With DFT-LDA, we obtain for AlGaYN3 (Imm2) (remark: doubtful) an average electron effective mass of 0.21 m₀.

With PET-MAD-S 1.6 (machine-learned potential), we obtain for HfZrO4 (P-4m2) (+1% biaxial strain in the (001) plane) a strain energy Es of 4.040 meV atom⁻¹ and an avg. in-plane stress (+ = tension) of 5.696 GPa.

With DFT (PBE), we obtain for Tl3SbO3 (R3m) (remark: without LO-TO splitting) a highest Γ-point phonon frequency of 579 cm-1.

Calculations on BC2As (Pmm2) (+2% biaxial strain in the (100) plane) with DFT-LDA (remark: without LO-TO splitting) yield a highest Γ-point phonon frequency of 939 cm-1.